Calculated properties

CH3NC(CH3)NCH2 adsorbed on Ni(111) was studied in r²SCAN+rVV10//rev-vdW-DF2 (remark: the same calculation in rev-vdW-DF2 missed its lab check on binding energies), where its harmonic free energy of adsorption at 10 Pa (200 °C) equals -1.54 eV, its harmonic free energy of adsorption at 10 Pa (300 °C) equals -1.25 eV and its harmonic free energy of adsorption at 10 Pa (400 °C) equals -0.96 eV. Within RPBE//rev-vdW-DF2, Mo(321) with adsorbed MoOBr (remark: the same calculation in rev-vdW-DF2 missed its lab check on binding energies; some starts fell apart, so it may be short-lived) is found to have a harmonic free energy of adsorption at 10 Pa (200 °C) of -4.07 eV, a harmonic free energy of adsorption at 10 Pa (300 °C) of -3.77 eV and a harmonic free energy of adsorption at 10 Pa (400 °C) of -3.48 eV. adsorbed NH3 on Co/Si-terminated CoSi2(110) was studied in rev-vdW-DF2 (remark: this method missed its lab check on binding energies), where its harmonic free energy of adsorption at 10 Pa (200 °C) equals 0.11 eV, its harmonic free energy of adsorption at 10 Pa (300 °C) equals 0.33 eV and its harmonic free energy of adsorption at 10 Pa (400 °C) equals 0.55 eV. W(110) with adsorbed CH3 was studied in rev-vdW-DF2 (remark: this method missed its lab check on binding energies), where its harmonic free energy of adsorption at 10 Pa (200 °C) equals -1.48 eV, its harmonic free energy of adsorption at 10 Pa (300 °C) equals -1.23 eV and its harmonic free energy of adsorption at 10 Pa (400 °C) equals -0.98 eV. Rh(C2H4)2Cp adsorbed on Al/Rh-terminated RhAl(110) was studied in rev-vdW-DF2 (remark: this method missed its lab check on binding energies), where its harmonic free energy of adsorption at 10 Pa (200 °C) equals 0.55 eV, its harmonic free energy of adsorption at 10 Pa (300 °C) equals 0.81 eV and its harmonic free energy of adsorption at 10 Pa (400 °C) equals 1.07 eV. Within RPBE//rev-vdW-DF2, atomic Cl adsorbed on Si-terminated MnP-type RhSi(011) (axes b < a < c) (remark: the same calculation in rev-vdW-DF2 missed its lab check on binding energies) is found to have a harmonic free energy of adsorption at 10 Pa (200 °C) of -2.32 eV, a harmonic free energy of adsorption at 10 Pa (300 °C) of -2.12 eV and a harmonic free energy of adsorption at 10 Pa (400 °C) of -1.92 eV. adsorbed AlCl on Al/Sc-terminated Al3Sc(111) was studied in RPBE//rev-vdW-DF2 (remark: the same calculation in rev-vdW-DF2 missed its lab check on binding energies), where its harmonic free energy of adsorption at 10 Pa (200 °C) equals -0.63 eV, its harmonic free energy of adsorption at 10 Pa (300 °C) equals -0.40 eV and its harmonic free energy of adsorption at 10 Pa (400 °C) equals -0.17 eV. Within RPBE//rev-vdW-DF2, adsorbed Al(CH3)F2 on Al/Ni-terminated NiAl(110) (remark: the same calculation in rev-vdW-DF2 missed its lab check on binding energies) is found to have a harmonic free energy of adsorption at 10 Pa (200 °C) of 0.35 eV, a harmonic free energy of adsorption at 10 Pa (300 °C) of 0.62 eV and a harmonic free energy of adsorption at 10 Pa (400 °C) of 0.88 eV. Within r²SCAN+rVV10//rev-vdW-DF2, cyclo[CH(CH(CH3)2)CH2CH2CH(CH3)CH2CH2] adsorbed on Ru(10-15) (remark: the same calculation in rev-vdW-DF2 missed its lab check on binding energies) is found to have a harmonic free energy of adsorption at 10 Pa (200 °C) of -0.47 eV, a harmonic free energy of adsorption at 10 Pa (300 °C) of -0.20 eV and a harmonic free energy of adsorption at 10 Pa (400 °C) of 0.07 eV. Rh(111) with adsorbed RhF4 was studied in RPBE//rev-vdW-DF2 (remark: the same calculation in rev-vdW-DF2 missed its lab check on binding energies), where its harmonic free energy of adsorption at 10 Pa (200 °C) equals -1.12 eV, its harmonic free energy of adsorption at 10 Pa (300 °C) equals -0.84 eV and its harmonic free energy of adsorption at 10 Pa (400 °C) equals -0.58 eV. MoOCl on the Mo/Si-terminated (110) surface of tetragonal MoSi2 was studied in rev-vdW-DF2 (remark: this method missed its lab check on binding energies), where its harmonic free energy of adsorption at 10 Pa (200 °C) equals -3.97 eV, its harmonic free energy of adsorption at 10 Pa (300 °C) equals -3.67 eV and its harmonic free energy of adsorption at 10 Pa (400 °C) equals -3.37 eV. adsorbed SiBr2 on Si-terminated Mo3Si(110) was studied in rev-vdW-DF2 (remark: this method missed its lab check on binding energies; some starts fell apart, so it may be short-lived), where its harmonic free energy of adsorption at 10 Pa (200 °C) equals -1.16 eV, its harmonic free energy of adsorption at 10 Pa (300 °C) equals -0.90 eV and its harmonic free energy of adsorption at 10 Pa (400 °C) equals -0.63 eV.